Computed values

Calculations on a neutral In vacancy (site 1 of 2) in CaIn6Ga (P4/mmm) (32-atom cell, from the pure elements) with r²SCAN yield an energy of formation of 0.60 eV. Calculations on CdLiPSe₄ (100) (I-4, #82) (15.4 Å thick film) with LDA yield a valence band maximum below the vacuum level of 5.92 eV. Calculations on a neutral V_N center (site 2 of 3) in CuBaK₂N₆O₁₂ (Fmmm, #69) (44-site supercell) with r²SCAN+rVV10 yield a total magnetization of the cell of 3 μ_B and a highest spin moment of any atom of 0.552 μ_B. With BLYP, we obtain for CdMgTe₂ (010) (Cm, #8) (6.9 Å thick film) a valence band maximum below the vacuum level of 5.09 eV. With BLYP, we obtain for ZnZrHfMg (110) (P4mm, #99) (4.4 Å thick film) a N(E) within ~0.2 eV of EF of 0.997 states/eV per atom. With mBJ, we obtain for Sn₂Ir₂Ti₂LiNa (P-4m2, #115) an onset of the high-absorption region (α ≥ 10/μm) of 1.613 eV, a reflectivity at 589 nm of 58.37 %, an optical constant n at 589 nm of 5.819, an imaginary refractive index (589 nm) of 3.068, an optical constant n at 193 nm of 1.712 and an imaginary refractive index (193 nm) of 2.270. With LDA, we obtain for Co₂Si₃ (0001) (P-3m1, #164) (4.6 Å thick film) (remark: doubtful: it includes the strain energy of another functional's geometry) a specific surface energy of 1.76 J m-2. Calculations on Ni₂Ir (001) (I4/mmm, #139) (10.3 Å thick film) with OFR2 yield a specific surface energy of 2.38 J m-2. With GGA-PBEsol, we obtain for a (0001) thin film of Al₂YbGe₂ (approximately 14 Å thick, with Ga on the outermost Al sites) a work function Φ of 4.43 eV. Calculations on PtSeTe (010) (P2₁/m, #11) (3.9 Å thick film) with LDA+SOC yield a theoretical band gap Eg of 0.00 eV. Calculations on In₂Bi₂Te₃S₃ (Pm, #6) with HSE06+D3(BJ) yield a formation energy per atom of -0.42 eV atom⁻¹. With r²SCAN-L, we obtain for RhIrMnHf (F-43m, #216) a N(E) within ~0.2 eV of EF of 0.351 states/eV per atom, an average band velocity magnitude at EF of 3.887 10⁵ m/s, a spin polarisation near the Fermi level of -7.51 % and a highest spin moment of any atom of 3.935 μ_B.